First-principles data

crystal, space group, method, magnetization M [μB/atom]
Li6MgSn2, Pnnm, r2SCAN, 0.00